Calculated properties

Formula	Symmetry	Method	Remark	Result
zircon-type ErCrO4	-	r2SCAN+U	4f levels left out	volume increase of the Li-filled structure relative to the unfilled host 3.2 %; average Li insertion potential vs. Li metal 2.47 V; avg. E_bind of interstitial Li 2.47 eV atom⁻¹; inserted Li per f.u. 0.5; energy above competing phases after full Li insertion 79 meV per atom
zircon-type gadolinium chromate(V)	-	r2SCAN+U	-	volume increase of the Li-filled structure relative to the unfilled host 6.1 %; average Li insertion potential vs. Li metal 2.49 V; avg. E_bind of interstitial Li 2.49 eV atom⁻¹; inserted Li per f.u. 1; energy above competing phases after full Li insertion 103 meV per atom
CrAs2O7	P21/c, #14	r2SCAN+U	-	volume increase of the Li-filled structure relative to the unfilled host 7.8 %; average Li insertion potential vs. Li metal 4.58 V; avg. E_bind of interstitial Li 4.58 eV atom⁻¹; inserted Li per f.u. 1; energy above competing phases after full Li insertion 26 meV per atom
ReO3-type iron(III) fluoride	Pm-3m, #221	r2SCAN+U	-	volume increase of the Li-filled structure relative to the unfilled host -6.6 %; average Li insertion potential vs. Li metal 3.32 V; avg. E_bind of interstitial Li 3.32 eV atom⁻¹; energy above competing phases after full Li insertion 29 meV per atom; average lithium insertion voltage 3.32 V